DFT results

- La2AcBC2N (space group Cmcm), (010) surface: r2SCAN surface energy per unit area 0.8 J m⁻²
- Th4ZrAgIn2 (space group I4/mcm), (321) surface: r2SCAN surface energy per unit area 1.2 J m⁻²
- Bi2Se3 (space group P63mc), (21-30) slab: r²SCAN+rVV10 surface energy per unit area 0.5 J m⁻²
- RbC8Te (space group C2/m), (001) slab: r²SCAN+rVV10 surface energy per unit area 0.1 J m⁻²